At the PBE+D3(BJ) level, a neutral tellurium vacancy (VTe) (6-fold site) in a sheet of ordered Sb2S1.5Te1.5 (20 atoms/cell) shows an ionisation energy of 5.5 eV.